[BEEF-vdW on rev-vdW-DF2 geometries] bare m-ZrO2(-111) surface, ordered monolayer of the thiol C11H25NS (R-SH → RS* + H*, R = 11-aminoundecyl, H* on a surface anion) (remark: not checked against measurements; a small difference, which magnifies errors; at one density or more, protons moved, so the layer isn't quite the equation's product): energy change per molecule added on taking the packing density from 2.25 to 4.51 per nm² (negative if energy is released) = -0.8 eV